DFT results

When AsMnNaO7P in P1 (element: Na) is calculated with r2SCAN+U, the energy relative to competing phases after complete removal of sodium is 27 meV atom⁻¹.
When NbNI in R-3m is calculated with r2SCAN+rVV10, the density is 6.60 g/cm³, the E_compound − E_competing phases is 111 meV atom⁻¹, the crystal binding energy relative to isolated atoms is 5.24 eV atom⁻¹ and the density of states at the Fermi level is 0.31 per eV per atom.